We ran r²SCAN+rVV10 on the etch step (*Si)GeH3 → *SiH + GeH2(g) (GeH2 leaving; once the site has reacted with 2 H2) on Si0.5Ge0.5(100)-2×1 with one H saturating the dangling bond of each dimer atom (at the Ge that starts bonded to H at 1.53, H at 1.53, H at 1.54 and Si at 2.40 Å, whose 1.53 Å bond breaks, whose 2.40 Å bond breaks, 1.22 nm² cell) (remark: may include the relief of strain in an etched pit; one random arrangement of the alloy) and found that its length of the new Si-H bond in the product is 1.49 Å.